film of P4/nmm ZrS(001) on C2/c Y$_{2}$MoO$_{6}$(100) / r2SCAN+rVV10 with HSE06 band edges (remark: this method failed a lab check: a barrier's change between two metals on one substrate) / electron barrier 0.322 eV / hole barrier 3.01 eV
I$\bar{4}$3m Pd$_{16}$S$_{7}$(110)/Cmcm SnSe(010) interface / r2SCAN+rVV10 (remark: this method failed a lab check: work of separation) / work of separation 1.49 J/m²
R-3m LiPb(01-12) on Pm-3m KZnF3(110) / r2SCAN+rVV10 with HSE06 band edges (remark: this method failed a lab check: a barrier's change between two metals on one substrate) / electron barrier 0.848 eV / hole barrier 5.53 eV
R$\bar{3}$m KDyS$_{2}$(10$\bar{1}$4)/Pm$\bar{3}$m SrTiO$_{3}$(110) heterointerface / r2SCAN+rVV10 with HSE06 band edges (remark: 4f levels left out) / valence offset (film less substrate) 1.97 eV / conduction offset (film less substrate) 1.80 eV